{"formula": "an O vacancy near the interface of amorphous Y2O3 on amorphous SiO2", "case": "0.2 Å into the amorphous SiO2 from interface 1, at a site bonded to 2 Si + 1 Y", "xc": "TASK", "remark": "one site in one model; a metastable level in HSE06; not converged with the cell's size; the same calculation in HSE06 missed its lab check", "(+2/+1) charge transition level above the VBM of amorphous Y2O3 [eV]": 1.52}